Task: estimate the HSE06 result for Al on Ga's site with added F near the interface of amorphous SiO2 on amorphous InGaZnO4 (model 2) (2.3 Å into the amorphous InGaZnO4 from interface 1) (remark: one site in one model; a metastable level; the glass itself may hold the carrier; the passivant doesn't stay bonded at the defect; this method missed its lab check).
Answer: transition level above valence band of amorphous InGaZnO4 (0/-1) 0.28 eV

Task: estimate the r2SCAN result for an O vacancy with added N near the interface of amorphous Al2O3 on amorphous InGaZnO4 (1.4 Å into the amorphous Al2O3 from interface 2) (remark: one site in one model; one charge is only metastable; the glass itself may hold the carrier; the same calculation in HSE06 missed its lab check).
Answer: transition level above valence band of amorphous InGaZnO4 (+1/0) -0.21 eV